Simulation summary

With r2SCAN, we obtain for a Zn_In-Mo_In pair in c-In2O3 (charge state +2, at the In site coordinated by 6 O at 2.13–2.23 Å) (remark: such values missed their lab check, which had only other elements) an initial-state In 3d binding-energy shift from the perfect crystal (one atom 2.9 Å from the defect's centre) of 0.85 eV, an initial-state In 3d binding-energy shift from the perfect crystal (one atom 3.3 Å from the defect's centre) of 0.80 eV, an initial-state In 3d binding-energy shift from the perfect crystal (one atom 3.8 Å from the defect's centre) of 0.50 eV, an initial-state In 3d binding-energy shift from the perfect crystal (one atom 4.3 Å from the defect's centre) of 0.41 eV and an initial-state In 3d binding-energy shift from the perfect crystal (one atom 4.9 Å from the defect's centre) of 0.83 eV.